Sc₂RuGa₃ [R-3m] by r2SCAN meta-GGA -> energy width ΔE of the hyperbolic window 0.00 eV, absorptive part ε2 of the interband dielectric function averaged from 800 to 2500 nm 30
Ba₃RhSn₃ [C2/m] by r2SCAN meta-GGA -> bandgap calculated with spin–orbit coupling (SOC) 0.00 eV
PtTe₅ [Cmmm] by r2SCAN+rVV10 -> interband imaginary permittivity ε″ at 3 eV 8.7, interband imaginary permittivity ε″ at 5 eV 5.3
RuZn3 [I4/mmm] by r2SCAN meta-GGA -> DOS(EF) 0.39 per eV per atom
Sr₂MgAg₂Zn [Ibam] by r2SCAN meta-GGA -> interband imaginary permittivity ε″ at 0.5 eV 70, interband imaginary permittivity ε″ at 0.75 eV 33, interband imaginary permittivity ε″ at 1 eV 30, interband imaginary permittivity ε″ at 1.25 eV 19, interband imaginary permittivity ε″ at 1.5 eV 18, interband imaginary permittivity ε″ at 2 eV 12
LiScPo₂ [P-3m1] by r2SCAN+rVV10 -> calculated direct band gap 1.22 eV, bandgap calculated with spin–orbit coupling (SOC) 0.00 eV
HfCrSi [P-62m] by r2SCAN meta-GGA -> nearest-neighbour Cr–Si distance 2.43 angstrom, nearest-neighbour Hf–Si distance 2.71 angstrom
Ba₂AuGe [Cmcm] by r2SCAN meta-GGA -> volume-specific absorption cross-section σ_abs/V of a small sphere in H₂O (400–700 nm) 24 μm²/μm³, volume-specific absorption cross-section σ_abs/V of a small sphere in H₂O (700–1350 nm) 11 μm²/μm³
Cu₂CoTe₃ [C2/m] by r2SCAN meta-GGA -> ε1 at 633 nm 0.78, dielectric loss factor ε″ at 633 nm wavelength 14
Fe₂Se₃S [Pm] by r2SCAN meta-GGA -> modulus of rigidity 107 GPa, Young's modulus 252 GPa, Poisson ratio 0.18, D_calc 6.70 g/cm³, bulk modulus −V(∂P/∂V) 131 GPa, universal elastic anisotropy index 0.21
Sc₆ZnBi₂ [P-62m] by r2SCAN meta-GGA -> Fermi-level DOS projected onto Sc 3d orbitals (per eV per Sc atom) 0.63, Fermi-level DOS projected onto Zn 3d orbitals (per eV per Zn atom) 0.017, Fermi-level DOS projected onto Bi 6s orbitals (per eV per Bi atom) 0.001, Fermi-level DOS projected onto Bi 6p orbitals (per eV per Bi atom) 0.074
CuPaBO5 [C2/c] by HSE06 hybrid DFT -> calculated energy gap 3.73 eV
AcH2At [P-3m1] by HSE06 hybrid DFT -> calculated energy gap 3.18 eV
SrMgF₄ [Cmc2₁] by r2SCAN meta-GGA -> formation enthalpy -4.02 eV per atom
C4H7N3O2S [P2/c] by r2SCAN+rVV10 -> average partial charge on carbon by Bader partitioning 0.84 e, average partial charge on hydrogen by Bader partitioning 0.45 e, average partial charge on oxygen by Bader partitioning -1.27 e, average partial charge on nitrogen by Bader partitioning -1.29 e, average partial charge on sulfur by Bader partitioning -0.07 e
Zr₃TaCo₈ [R3m] by r2SCAN meta-GGA -> ρλ figure of merit along the worst transport axis 22.5 ×10⁻¹⁶ Ω m², spin polarization P of the electric current 34 %